Calculated properties

* S at the Σ5 (210)[001] symmetric tilt boundary in body-centred cubic Mo, 1.13 solute atoms per nm²: r2SCAN meta-GGA (remark: this method missed its lab check) ΔE_seg of the lowest-energy segregation site vs. the most stable bulk Mo site (negative = favourable) -2.70 eV
* dissociation of Ta(NH3)F3* into Ta(NH2)F3* and H* on N-terminated ε-TaN(10-11): rev-vdW-DF2 (remark: this method puts whole depositions too far uphill) reaction energy with each species adsorbed separately -1.55 eV
* reduced-density amorphous InGaZnO4 (ρ = 5.24 g cm⁻³), Ga atom (bonded to 4 O; 3.77 Å from the defect) at interstitial H (charge -1; as H on metal; nearest metals Ga at 1.6 Å, Ga at 2.5 Å, In at 2.7 Å, Ga at 3.2 Å and Ga at 3.8 Å): r2SCAN meta-GGA (remark: such values missed their lab check; a learned potential made the glass; usually not the lowest form at this charge) ⁷¹Ga quadrupole coupling C_Q (eQV_zz/h) 14.1 MHz, electric field gradient asymmetry parameter 0.79
* clean silicon (001) surface with a 2×1 reconstruction, reaction Si3H8(g) → Si2H5* + SiH3* (dissociative adsorption; the two halves go to facing atoms of two dimer rows) at whichever two nearby dimer atoms give the lowest path (bare Si and bare Si), 2.36 nm² cell: HSE06-D3(BJ)//r2SCAN+rVV10 (remark: not checked against measurements) E_ads before reaction (negative = bound) -1.05 eV, reaction energy ΔE, separated reactants → product, at the most favorable site found -3.04 eV
* substitutional Cl at a site 3.1 Å below the W(100) surface: rev-vdW-DF2 vertical position of Cl above the clean surface's outermost atoms -3.58 Å, Cl off-centering distance 0.51 Å, nearest-neighbor Cl–W distance 2.48 Å, Cl Bader charge -0.73 e, maximum displacement of the host atoms 0.08 Å
* IrSnY (space group Pnma), r2SCAN structure, axes b < a < c: PBEsol + Boltzmann transport with a constant relaxation time (remark: the same calculation in r2SCAN missed its lab check on Hall coefficients for a constant mean free path; a component's sign depends on the scattering that is assumed; so anisotropic that a polycrystal's value can lie far from the mean) 295 K ordinary Hall coeff. (low field, B along a, − for electrons, + for holes) 7.22 ×10⁻¹⁰ m³/C, ordinary RH at 295 K (H ∥ b, low-field limit, negative if electron-like) 2.97 ×10⁻¹⁰ m³/C, weak-field ordinary Hall constant at 295 K for a c-axis field (positive if hole-like) 2.61 ×10⁻¹⁰ m³/C, ordinary Hall effect (OHE) coefficient averaged over orientations at 295 K (weak field, negative for electrons) 4.27 ×10⁻¹⁰ m³/C
* interstitial O atom at the Ru(0001)/CoSi2(111) coincidence interface with Si termination on the CoSi2 side, one solute atom per 0.86 nm², matched at 7:13 surface cells, rotated by 5.2°, Ru strained by 2% and 2%: r2SCAN meta-GGA (remark: not checked against measurements; an idealized interface, with no sites tried inside the Ru; the conductor would break within itself first) free-surface segregation energy from an interstitial site in bulk CoSi2 (negative if bound), solute on the CoSi2 fracture surface -1.56 eV
* the reaction 49/6 NiAl(s) + Ni(CO)4(g) → 11/6 Ni5Al3(s) + 4/3 Al2O3(s) + 4 C(s): rev-vdW-DF2 (remark: this method missed its lab check, putting depositions too far uphill) reaction energy from total electronic energies -13.51 eV, free energy of reaction, ΔGr, at 200 °C and a partial pressure of 1 bar for each gas -11.48 eV, free energy of reaction, ΔGr, at 300 °C and a partial pressure of 1 bar for each gas -11.09 eV, free energy of reaction, ΔGr, at 400 °C and a partial pressure of 1 bar for each gas -10.68 eV
* gas-phase dissociation ZnMe(CH2SiMe3) → ZnMe + CH2SiMe3: PBE0-D3(BJ)//ωB97X-D3(BJ) (remark: not checked against measurements) bond dissociation energy (BDE) at 0 K 3.08 eV
* vacuum-separated Hf0.5Zr0.5O2 (010) slab containing 2 cation planes and constructed from the antipolar orthorhombic structure (space group Pbca), indexed on a 10.0 × 5.2 × 5.1 Å cell, Hf and Zr in alternate planes, bare: r2SCAN+rVV10 (remark: not checked against measurements; the film left that phase as it relaxed, and what it became depends on the search; the k-mesh can miss a band edge) IP (surface with the higher vacuum level) 8.25 eV, E_vac − E_VBM at the surface with the lower E_vac 8.21 eV, electron affinity (EA) at the higher-vacuum-level face 3.99 eV, electron affinity of the surface with the lower vacuum level 3.95 eV, computed band-gap energy (counting any surface states) 4.26 eV
* Cu atom inserted into amorphous CaMgSi2O6, Fermi level at mid-gap: DD-PBE0 on r2SCAN geometries (remark: not checked against measurements; a learned potential made the glass) preferred charge state 1 e
* amorphous SiBCN (hydrogen content 8 at.%, cell composition Si28B24N54C8H10), reaction Si-N + H2O → Si-OH + H-N of one molecule with one Si-N bond, at one 1.71 Å bond picked as typical, with the attacked Si bonded to 3 N and 1 C, and the leaving N to 1 H and 2 Si at angles of 114° and 128° to the bond, before the molecule comes: r2SCAN+rVV10 (remark: the glass is a bond-switching model) net charge on the attacked Si by Bader partitioning 3.03 e, Bader charge of the leaving nitrogen -2.01 e
* 4H-CSi, (v_C–As_Si) defect complex, 4H polytype, charge 0, spin 1/2, on the hexagonal site of Si and the quasi-cubic site of C, about Cs symmetry, nucleus: Si with 4 C at 1.88 to 1.90 Å, 3.06 Å from the atom with the most spin, mean of 2 alike: HSE06 hybrid DFT (remark: the isotropic part lacks core polarization) ²⁹Si isotropic hyperfine coupling constant -28.2 MHz, silicon-29 dipolar hyperfine coupling constant (A∥ − A_iso)/2 -2.84 MHz
* bare RuAl(110), C atom (bonded to 3 H and Zn; one of 2 alike) of intact adsorbed ZnMe2, coverage 1.00 per nm²: r2SCAN on r2SCAN+rVV10 geometries (remark: at best metastable, as a reacted form is lower) net Bader charge of the carbon atom in the ground state -0.41 e, Bader charge on C in the core-hole state, including the charge of the hole -1.21 e, number of electrons gained by the adsorbate on core-hole formation from Bader analysis, which overestimates the charge transfer 0.54
* perovskite-phase BaTiO3, (001) film at +1% biaxial strain, space group Amm2, pseudocubic axes a ≤ b: DFT-LDA (remark: the same calculation in r2SCAN+rVV10 missed its lab check; the cell is polar, so this may be a frozen ferroelectric's response; r2SCAN+rVV10 missed a lab check of how strain shifts anatase's soft mode) soft-mode frequency along the a axis 167 1/cm, soft-mode frequency ωs in the b direction 167 1/cm, soft-mode frequency (E ∥ c) 93 1/cm, fractional soft-mode contribution to ε_ion along a 0.20, soft-mode share of the b-axis lattice permittivity 0.20, relative weight of the soft mode in the phonon part of the permittivity (E ∥ c) 0.99
* OH-terminated amorphous SiO2 (4.1 OH nm⁻²), reaction O-H* + Ru(EtCp)2 → O-Ru(EtCp)* + EtCpH (Ru(EtCp)2 = bis(ethylcyclopentadienyl)ruthenium) at a full inhibitor layer of pivalic acid (bound by tBuCOOH + OH* → C5H9O2* + H2O; 2.8 per nm²), 1.45 nm² cell: r2SCAN+rVV10 (remark: one patch of a glass that a learned potential made; the slab has a lower form) d(H–C) of the reacting pair at the TS 1.32 Å, d(Ru–O) of the reacting pair at the TS 2.31 Å, d(O–H) of the reacting pair at the TS 1.31 Å, TS Ru–C distance (reacting, shortest of 5) 2.15 Å, longest of 5 reacting Ru–C distances in the TS geometry 2.89 Å
* MgO (space group Fm-3m), point defect H_O, charge +1, no free-carrier scattering, 1e20 defects/cm³: HSE06 (partly with r2SCAN force constants) + T-matrix and Boltzmann transport (remark: the same calculation in r2SCAN missed its lab check on dopants that give free carriers; the defect's scattering is probably a little low) mean inverse phonon lifetime at 2 THz from defect-induced force-constant changes alone 0.34 ns⁻¹, mean inverse phonon lifetime at 3 THz from defect-induced force-constant changes alone 1.7 ns⁻¹, mean inverse phonon lifetime at 4 THz from defect-induced force-constant changes alone 4.6 ns⁻¹, mean inverse phonon lifetime at 6 THz from defect-induced force-constant changes alone 55 ns⁻¹, mean inverse phonon lifetime at 8 THz from defect-induced force-constant changes alone 47 ns⁻¹, mean inverse phonon lifetime at 12 THz from defect-induced force-constant changes alone 98 ns⁻¹
* gaseous SeBr(NH2), name: amidobromoselenium: ωB97X-D3(BJ) energy of zero-point vibrations 0.758 eV, lowest harmonic frequency 190 1/cm, maximum harmonic vibrational wavenumber 3674 1/cm
* reaction HfCl2Br(g) → HfCl2(g) + Br(g): ωB97M-V//ωB97X-D3(BJ) (remark: not checked against measurements) bond dissociation energy (BDE) at 0 K 4.27 eV
* Ruddlesden-Popper phase Sr4Ti3O10 with 4 Ca substituted for Sr in a cell of 2 formula units, lowest arrangement found, stress-free, space group Aea2: DFT (PBEsol) (remark: not checked against measurements; the Ruddlesden-Popper cell can't hold tilts that may lower it) min. optical phonon freq. at Γ (34 atoms/cell, no NAC) 62 1/cm, highest optic-mode wavenumber at the Brillouin-zone centre (cell of 34 atoms, LO–TO splitting omitted) 807 1/cm
* clean Si0.75Ge0.25(001)-2×1, band of the symmetric stretch of H bonded to two Si (one mode per cell) at the reacting site after the step Si2H6(g) → Si2H5* + H* (at the two atoms of one dimer (bare Si and bare Si)), 2.4 nm² cell: DFT (PBEsol) (remark: not checked against measurements; the product may have lower forms; rough, from few k-points) sum of the two in-plane components of the infrared intensity per cell 50 km/mol
* polar Pca2₁ ZrO2 with cation-site fractions of 6.25% Ga and 6.25% Nb, stress-free, one quasi-random Zr28Ga2Nb2O64 cell: DFT-LDA tr(ε^S)/3 (static, relative) 25.8, long-axis (a) static dielectric constant, strain-clamped 21.4, ε22(0), electronic plus ionic, at fixed strain 28.2, static dielectric constant along the polar c axis at fixed strain 27.9
* amorphous GaZnO_x (Ga/Zn = 2/1), O atom (bonded to 2 Ga and 1 Zn; 2.84 Å from the defect) at an O vacancy holding one H (charge +1; as H on metal; the missing O was bonded to 3 Ga; nearest metals Ga at 1.8 Å, Ga at 2.0 Å, Ga at 2.3 Å, Zn at 3.2 Å and Ga at 3.3 Å): HSE06 on r2SCAN geometries (remark: such values missed their lab check; a learned potential made the glass) oxygen-17 quadrupolar coupling C_Q 4.51 MHz
* OH-terminated amorphous Al2O3 (7.2 OH nm⁻²), reaction MoF6 → MoF5* + F* at a full inhibitor layer of (dimethylamino)trimethylsilane (bound by SiMe3(NMe2) + H* → SiC3H9* + C2H7N; 2.7 per nm²), 1.11 nm² cell: HSE06-D3(BJ)//r2SCAN+rVV10 (remark: not checked against measurements; one patch of a glass that a learned potential made; the slab has a lower form) transition-state energy relative to the separated reactants 1.93 eV, ETS − EIS, with the adsorbed state as initial state (IS) 2.44 eV, transition-state energy difference between the inhibited and uninhibited surfaces (inhibited − uninhibited, each at its best site) 3.81 eV, energy of the adsorbed products relative to the separated reactants -0.04 eV
* fragmentation of the vapor-phase NiCl2(py) complex on electron capture into a NiCl2⁻ ion and a pyridine molecule, py: pyridine: B2GP-PLYP-D3(BJ)//ωB97X-D3(BJ) (remark: not checked against measurements) thermochemical threshold Eth(0 K) -1.93 eV
* Σ13 (320)[001] symmetric tilt grain boundary in rock-salt TaC: r2SCAN meta-GGA (remark: not checked against measurements) work of separation relative to the crystal's relaxed free surfaces 3.72 J m⁻², bulk work of separation W_sep for the same planes as the GB 5.86 J m⁻²
* the reaction CH2C* → CHC* + H* on Si-terminated hexagonal MoSi2(10-11): r2SCAN+rVV10//rev-vdW-DF2 (remark: the same calculation in rev-vdW-DF2 missed its lab check) Ea from the adsorbed reactant 1.39 eV
* gas-phase reaction ReF5 → ReF4 + F: CCSD(T)//PBE0-D3(BJ) BDE at 298 K 379.4 kJ/mol
* H_i in a-In-Zn-O (In:Zn = 5:1): DD-PBE0 (remark: a learned potential made the glass; not checked against measurements) site-to-site spread (SD) of the lowest single-hop O–O proton transfer barrier, q = +1 0.29 eV
* Bi2Cu2O4Se2Y (space group I4/mmm), r2SCAN structure: r2SCAN + Boltzmann transport with a constant relaxation time (remark: this method missed its lab check on Hall coefficients for a constant mean free path; so anisotropic that a polycrystal's value can lie far from the mean; numerically unsure, as it hardly conducts in one direction) 295 K ordinary Hall coeff. (low field, B along a, − for electrons, + for holes) -7.26 ×10⁻¹⁰ m³/C, weak-field ordinary Hall constant at 295 K for a c-axis field (positive if hole-like) 9.45 ×10⁻¹⁰ m³/C, ordinary Hall effect (OHE) coefficient averaged over orientations at 295 K (weak field, negative for electrons) -1.69 ×10⁻¹⁰ m³/C
* gaseous Se(CF3)2, name: bis(trifluoromethyl)selenium: binary-encounter-Bethe (BEB) theory on Hartree-Fock orbitals with an ωB97M-V threshold (remark: not checked against measurements) total electron ionization cross section at 12 eV 0.232 Å², total electron ionization cross section at 15 eV 0.739 Å², total electron ionization cross section at 20 eV 1.84 Å², total electron ionization cross section at 30 eV 4.99 Å², total electron ionization cross section at 50 eV 8.82 Å², total electron ionization cross section at 70 eV 10.4 Å²
* gas-phase dissociative ionization e⁻ + TeH(NEtMe) → TeH + NEtMe⁺ (rearranged) + 2 e⁻: PBE0-D3(BJ)//ωB97X-D3(BJ) (remark: not checked against measurements) thermochemical threshold Eth(0 K) 6.85 eV